According to r2SCAN-L, FePt (space group C2/m) has a magnetic moment of 1.64 μB per atom. Measurements on FePt (L1_0, P4/mmm) find a saturation moment per atom of 1.7 μB (approximate value, magnetometry).